| formula | symmetry | case | functional | remark | result |
|---|---|---|---|---|---|
| YAgSb2 | No. 129 | r2SCAN structure | LAK + Boltzmann transport with a constant mean free path | the same calculation in r2SCAN missed its lab check; a component's sign depends on the scattering that is assumed; may not be converged; so anisotropic that a polycrystal's value can lie far from the mean | ordinary weak-field Hall coefficient at 295 K (negative if electron-like) (field along a) -3.31 ×10⁻¹⁰ m³/C; ordinary weak-field Hall coefficient at 295 K (negative if electron-like) (field along c) 1.27 ×10⁻¹⁰ m³/C; ordinary weak-field Hall coefficient at 295 K (negative if electron-like) (averaged over directions) -1.78 ×10⁻¹⁰ m³/C |
| ZrTi2O | No. 65 | r2SCAN structure, axes c < a < b | r²SCAN + Boltzmann transport with a constant mean free path | this method missed its lab check; the mean Hall coefficient's sign depends on the scattering that is assumed; the bands' parts of the mean Hall coefficient nearly cancel, so unequal scattering could change even its sign | ordinary weak-field Hall coefficient at 295 K (negative if electron-like) (field along a) 0.750 ×10⁻¹⁰ m³/C; ordinary weak-field Hall coefficient at 295 K (negative if electron-like) (field along b) 1.08 ×10⁻¹⁰ m³/C; ordinary weak-field Hall coefficient at 295 K (negative if electron-like) (field along c) -2.28 ×10⁻¹⁰ m³/C; ordinary weak-field Hall coefficient at 295 K (negative if electron-like) (averaged over directions) -0.149 ×10⁻¹⁰ m³/C |